First-principles data

clean InN(0001)-(2×2) surface with In adatoms, neutral As atom on N's site, lateral cell area of 1.30 nm²
functional: r2SCAN+rVV10
average arsenic–host bond length (arsenic in the second atomic layer): 2.58 angstrom
mean As-host bond distance (As in the 6th atomic layer): 2.49 angstrom